Na2ZnSiSe4 in I-42m by GGA-PBEsol -> enthalpy of formation -0.7 eV per atom
Sc4RuCo3 in P4/mmm by RPA@r²SCAN (remark: doubtful: it includes the strain energy of another functional's geometry) -> enthalpy of formation -0.4 eV per atom
In₅AlN₄P₂ in R3, no. 146 by GGA-PBEsol -> enthalpy of formation -0.1 eV per atom
AlCoNiCu in Pmmm, no. 47 by HSE (remark: doubtful) -> enthalpy of formation -0.3 eV per atom
TiNi₂ in Fd3̄m, no. 227 by BLYP (remark: doubtful: it includes the strain energy of another functional's geometry) -> enthalpy of formation -0.3 eV per atom
W₂RuNi₂Si₄ in P3m1, no. 156 by SevenNet-0 (machine-learned potential) (remark: doubtful: it relaxed to a cell whose proportions differ from the given one's by over 8%) -> enthalpy of formation -0.2 eV per atom
W2CrMn3 in R-3m by PET-OMat-S (machine-learned potential) -> enthalpy of formation -0.1 eV per atom
MgHgGe₂P₄ in I4̄, no. 82 by PET-OMAD-S (machine-learned potential) -> enthalpy of formation -0.1 eV per atom
PbNb₂O₆ in Pmma, no. 51 by GGA-PBEsol -> enthalpy of formation -2.4 eV per atom
Ag6SbPS6 in R3 by r²SCAN -> enthalpy of formation -0.2 eV per atom
ordered GaP₀.₅Sb₀.₅ in P3m1, no. 156, P3m1 ordering, 12% unlike pairs by r²SCAN -> enthalpy of formation -0.3 eV per atom
GaS in Pnnm, started as Pnnm by RPA@r²SCAN (remark: doubtful: it includes the strain energy of another functional's geometry) -> enthalpy of formation -0.8 eV per atom [observed: GaS (P63/mmc): formation enthalpy -46.4 kcal/mol (298 K, combustion calorimetry)]
Sr2Pd4As3Bi in P-4m2 by LDA (remark: doubtful: it includes the strain energy of another functional's geometry) -> enthalpy of formation -0.7 eV per atom
Ta₅Nb₂ in I4/mmm, no. 139 by PET-OMAD-S (machine-learned potential) -> enthalpy of formation 0.0 eV per atom
In₄PAsBiSb in Pm, no. 6 by HSE (remark: doubtful: it includes the strain energy of another functional's geometry) -> enthalpy of formation -0.2 eV per atom
Hf8Si in I4/mmm by GGA-PBEsol -> enthalpy of formation -0.1 eV per atom
1T-PtSe₂ in P3̄m1, no. 164 by vdW-DF2 (remark: doubtful: it includes the strain energy of another functional's geometry) -> enthalpy of formation -0.2 eV per atom
Na₂Ge₂Se₅ in P2₁/c, no. 14 by vdW-DF-C09 -> enthalpy of formation -0.6 eV per atom
SnSeHBr in R3m, no. 160 by rev-vdW-DF2 -> enthalpy of formation 0.0 eV per atom
Ti4CdC3 in P63/mmc by r²SCAN -> enthalpy of formation -0.9 eV per atom
InSbSe₂ in P4/mmm, no. 123 by HSE (remark: doubtful: it includes the strain energy of another functional's geometry) -> enthalpy of formation -0.2 eV per atom
Pb3ZnS2Se2 in R3m by r²SCAN -> enthalpy of formation -0.6 eV per atom
GaBAs₂ in R3m, no. 160 by HSE (remark: doubtful: it includes the strain energy of another functional's geometry) -> enthalpy of formation -0.1 eV per atom
Fe2S3 in R-3 by HSE (remark: doubtful: it includes the strain energy of another functional's geometry) -> enthalpy of formation -0.2 eV per atom